optB88-vdW//rev-vdW-DF2 predicts that NH2NH adsorbed on (110)-oriented Mo precovered with ethylbenzene at 1.1 × 10¹⁴ molecules/cm² (1.75 nm² cell, PhEt: ethylbenzene) (remark: the same calculation in rev-vdW-DF2 missed its lab check on clean surfaces; the clean surface's cell may differ in width) has an adsorption energy penalty vs. the clean surface (positive = weaker binding) of 0.14 eV. optB88-vdW//r²SCAN+rVV10 gives the reaction [C2H5O]* + RuCp2 → C5H5* + [C2H5O]Ru(C5H5) (RuCp2 = bis(cyclopentadienyl)ruthenium) at a full inhibitor layer of ethanol (bound by EtOH → C2H5O* + ½ H2; 5.7 per nm²), less one molecule per cell, on clean ruthenium (0001) surface (lateral cell area: 1.57 nm²) (remark: not checked against measurements; a lower path may exist; an inhibitor lifts off the surface, over an unknown barrier; from a constrained structure, not a true saddle) a TS energy relative to separated reactants of 1.32 eV and a barrier height measured from the adsorbed state of 2.08 eV.